crystal, space group, method, result
SrThN2, R-3m, r2SCAN, average Bader volume per Sr atom 18.0 Å3; average Bader volume per Th atom 19.4 Å3; average Bader volume per N atom 17.9 Å3
Rb2Sn2SbP, P3m1, r2SCAN+rVV10, calculated energy gap 0.48 eV
La3Mg7Pt4, C2/m, r2SCAN, average Bader volume per La atom 23.9 Å3; average Bader volume per Mg atom 9.4 Å3; average Bader volume per Pt atom 43.5 Å3
C3H10HgI3N, P21/c, r2SCAN+rVV10, calculated energy gap 2.52 eV
FeGaTeO6, P-31c, HSE06, calculated smallest direct gap 3.48 eV; calculated SOC-corrected band gap 3.47 eV
TlGeON, Pca21, r2SCAN+rVV10 shifted to the HSE06 gap, energy at which direct absorption first reaches 1 per micrometre 3.60 eV; calculated absorption onset relative to the band gap 0.13 eV; energy at which direct absorption first reaches 10 per micrometre 3.71 eV; direct contribution to the absorption coefficient at 589 nm 0.00 per μm; ideal solar cell efficiency for a 0.5 μm thick absorber with direct absorption only 0.8 %
C16H26O2S2, P-1, r2SCAN+rVV10, E_above_hull 118 meV per atom; crystal binding energy relative to isolated atoms 4.44 eV/atom; density 1.32 g/cc
Ti3NiAl3Si2, P-62m, r2SCAN, elastic shear modulus 80.1 GPa; Young modulus 202 GPa; Poisson ratio 0.26; density 4.31 g/cc; K 142 GPa; elastic anisotropy (universal index) 0.53
Mn2Pd5Au, Pbam, r2SCAN, formation energy per atom -0.38 eV/atom
cadmium iodide, P-3m1, r2SCAN with spin–orbit coupling, spin-orbit-induced spin splitting in the valence band 0.00 meV; linear-in-k valence-band spin-splitting parameter 0.00 eV Å; conduction band spin-splitting energy 0.00 meV; spin-splitting coefficient αCB 0.00 eV Å
Ag3Au8In, P2/m, r2SCAN, partial DOS of Ag 4d states at EF per eV and Ag atom 0.044; partial DOS of Au 5d states at EF per eV and Au atom 0.082; partial DOS of In 5s states at EF per eV and In atom 0.13; partial DOS of In 5p states at EF per eV and In atom 0.45
La3Zn4Ge4, Immm, r2SCAN, mean imaginary part of the interband dielectric function from 800 to 2500 nm 24
PrNi2Sb2, I4/mmm, r2SCAN, ε2^inter(3 eV) 11; ε2^inter(5 eV) 11
Mg3Pt12Zn, P4/mmm, r2SCAN, D(EF) with spin-orbit interaction 0.97 per eV per atom; cohesive energy including spin-orbit coupling 4.81 eV/atom
Ti4InBi, Cmmm, r2SCAN, formation energy per atom -0.18 eV/atom
(NH4)2C8O4F4, C2/m, r2SCAN+rVV10, carbon 2p occupation number per atom 2.3; band center ε_2p − E_VBM of occupied C states -5.65 eV; hydrogen 1s occupation number per atom 0.5; band center ε_1s − E_VBM of occupied H states -7.41 eV; oxygen 2p occupation number per atom 4.7; band center ε_2p − E_VBM of occupied O states -2.67 eV
Ca5Ag3, I4/mcm, r2SCAN, average Bader volume per Ca atom 18.1 Å3; average Bader volume per Ag atom 47.8 Å3
filled skutterudite BaFe4P12, -, HSE06, calculated energy gap 0.00 eV
Ba2AgZn5, Cmcm, r2SCAN, average Bader volume per Ba atom 27.4 Å3; average Bader volume per Ag atom 30.9 Å3; average Bader volume per Zn atom 21.3 Å3
Sc5HfP6, C2/m, r2SCAN, scandium 3d occupation number per atom 1.8; hafnium 5d occupation number per atom 2.9; phosphorus 3p occupation number per atom 4.0; P 3p-band center vs. EF (occupied states) -3.21 eV
VCoRuSn, F-43m, r2SCAN, magnetization M 0.50 μ_B/atom
Ti3Ru4Ga, Pmmm, r2SCAN, ρλ along the worst axis 24.5 ×10⁻¹⁶ Ω m²
Ti2Cu3Ga3, Pmmm, r2SCAN, smallest copper–copper separation d_min 2.62 Å; closest Cu–Ga contact distance 2.63 Å; closest Ti–Ga contact distance 2.66 Å
CaIn3Sn, Cmcm, r2SCAN, DOS at EF 0.36 per eV per atom